First-principles data

Calculations on Rb2Po2O5 in Pba2 with r2SCAN (remark: no self-trapped carrier was found) yield a self-trapping energy E_ST for electrons of 0.00 eV.